At the r²SCAN on r²SCAN+rVV10 geometries level, a surface O atom (bonded to Si, and to Hf of the adsorbate; 0.3 Å below the adsorbate-free surface's top heavy atom) beside the adsorbed product of the step Hf-O-H* + SiH(NMe2)3 → Hf-O-SiH(NMe2)2* + HNMe2 (earlier: HfCl4 binds at O-H and loses Cl as HCl, then H2O replaces the grafted group's Cl with OH, releasing HCl (three times)) on α-cristobalite SiO2(101) with 4.9 single silanols per nm² (coverage 0.61 per nm²) (remark: the product may have lower forms) shows a net Bader charge of the oxygen atom in the ground state of -1.46 e and a Bader charge of O with the core hole (hole charge included) of -0.83 e.